{"formula": "SnMoO4", "sg": "I41md, tetragonal", "xc": "hybrid DFT (HSE06)", "remark": "not the ground state", "D(E) averaged from about 0.4 eV below to about 0.4 eV above E_F [states/eV per atom]": 0.024, "spin polarisation in the vicinity of the Fermi level [%]": 100, "maximum atom-resolved spin moment [μ_B]": 1.319}
{"formula": "YbAu4", "sg": "C2/m", "xc": "r2SCAN+D4", "remark": "doubtful: the average over energy may be far from the value at the Fermi level itself, and can even change the other way", "D(E) averaged from about 0.4 eV below to about 0.4 eV above E_F [states/eV per atom]": 3.075}
{"formula": "IrSbTe", "sg": "P213, cubic", "xc": "DFT (r2SCAN)", "theoretical widest band gap in the vicinity of the Fermi level [eV]": 0.914, "theoretical energy of the lowest unoccupied state relative to the highest occupied state [eV]": 0.914}
{"formula": "m-LaNbO4", "case": "Fe_Nb center, 1 of 4 replaced", "xc": "CAM-B3LYP", "theoretical energy of the lowest unoccupied state relative to the highest occupied state [eV]": 5.539, "net spin magnetisation per cell [μ_B]": 3, "maximum atom-resolved spin moment [μ_B]": 2.347}
{"formula": "Ti4N", "sg": "Cmmm", "case": "neutral Ti vacancy (15-fold site), 30-atom cell", "xc": "DFT (r2SCAN)", "mean outward relaxation of the nearest neighbours around the defect [Å]": 0.069, "largest displacement magnitude among host-lattice atoms [Å]": 0.089}
{"formula": "TaMoS2Se2", "sg": "Pmc21, orthorhombic", "case": "nanosheet, 1L nanosheet", "xc": "r2SCAN+D3(BJ)", "nearest-neighbor distance averaged over all atoms [Å]": 2.463, "thickness d from the bottommost to the topmost atom [Å]": 3.414, "unit cell dimension a [Å]": 3.330, "lattice parameter b [Å]": 5.759}
{"formula": "Ba2PtAuAl4", "case": "(010)-oriented slab, thickness ≈ 8 Å, indices referred to the ordered cell, Sn substituted for the outermost Al", "xc": "DFT (PBEsol)", "E_vac − E_F [eV]": 3.80}
{"formula": "TiMo3S2Se6", "sg": "P3m1, trigonal", "case": "Va_S[0] center (site 2 of 2), 48-site supercell", "xc": "DFT (r2SCAN)", "D(E) averaged from about 0.4 eV below to about 0.4 eV above E_F [states/eV per atom]": 0.164}
{"formula": "MgZr3", "sg": "P4/mmm, tetragonal", "case": "Nb_Zr center (next to 12 Zr), 1 of 27 replaced", "xc": "SOGGA", "D(E) averaged from about 0.4 eV below to about 0.4 eV above E_F [states/eV per atom]": 1.017}
{"formula": "Sr2ZnSi2O7", "sg": "P-421m, tetragonal", "case": "B_Si center, 1 of 8 replaced", "xc": "r2SCAN+rVV10", "net spin magnetisation per cell [μ_B]": 1, "maximum atom-resolved spin moment [μ_B]": 0.547}
{"formula": "Sn2PtSe2S4", "sg": "Cm, monoclinic", "xc": "evGW0@r2SCAN", "theoretical bandgap [eV]": 1.81}
{"formula": "K2N2F", "sg": "P-1, triclinic", "case": "P_N center, 1 of 14 replaced", "xc": "DFT (PBEsol)", "substitution energy [eV]": 0.64}
{"formula": "beta-HgS", "sg": "F-43m, cubic", "case": "Pb_Hg center, 3.7% Pb substitution", "xc": "r2SCAN+rVV10", "remark": "doubtful", "net spin magnetisation per cell [μ_B]": 0.250, "maximum atom-resolved spin moment [μ_B]": 0.045}
{"formula": "PtGaSi (101)", "sg": "P4/nmm, tetragonal", "case": "10.1 Å thin film", "xc": "DFT (r2SCAN)", "remark": "doubtful", "D(E) averaged from about 0.2 eV below to about 0.2 eV above E_F [states/eV per atom]": 0.451}
{"formula": "KNaPdS2 (010)", "sg": "Cmc21, orthorhombic", "case": "22.0 Å thin film", "xc": "hybrid DFT (HSE06)", "theoretical bandgap [eV]": 1.27}
{"formula": "Sc4Sb3Se", "sg": "Pmm2", "case": "S substituting for Se, 1 in 4", "xc": "PET-OMAD-S (machine-learned potential)", "substitution energy [eV]": -0.16}
{"formula": "AgF2", "sg": "I4/mcm", "case": "(101) surface, 3.7 Å film", "xc": "DFT (PBEsol)", "surface formation energy [J/m²]": 0.21}
{"formula": "ordered Hf0.5Ti1.5Cu (110)", "sg": "P4mm, tetragonal", "case": "8.4 Å thin film", "xc": "hybrid DFT (HSE06)", "theoretical bandgap [eV]": 0.00}
{"formula": "ZrCo2Ni4", "sg": "I4/mmm", "case": "(101) surface, 7.3 Å film", "xc": "HISS", "net magnetization [μB/atom]": 0.90}
{"formula": "SnGe3", "sg": "Cmcm", "case": "(001) surface, 6.3 Å film, hydrogen-capped", "xc": "DFT (r2SCAN)", "ionization potential (IP) [eV]": 4.72}
{"formula": "WRh3", "sg": "P63/mmc", "xc": "OFR2", "D(E) averaged from about 0.4 eV below to about 0.4 eV above E_F [states/eV per atom]": 0.715}
{"formula": "AgBC4N4", "sg": "P-43m, cubic", "case": "Y_Ag center, 1 of 4 replaced", "xc": "BEEF-vdW", "net spin magnetisation per cell [μ_B]": 1.999, "maximum atom-resolved spin moment [μ_B]": 0.562}
{"formula": "TiMnIrSn", "sg": "F-43m, cubic", "xc": "DFT (r2SCAN)", "unit cell dimension a [Å]": 6.195, "crystallographic density D_x [g/cm3]": 11.56, "nearest-neighbor distance averaged over all atoms [Å]": 2.682, "min. internuclear distance [Å]": 2.682}
{"formula": "YCuW2O8", "sg": "P-1, triclinic", "xc": "evGW0@r2SCAN", "threshold energy for strong absorption (10 per micrometer) [eV]": 3.100, "reflectivity R(λ = 589 nm) [%]": 16.29, "n(589 nm)": 2.353, "k (589 nm)": 0.000, "n(193 nm)": 2.790, "k (193 nm)": 1.115}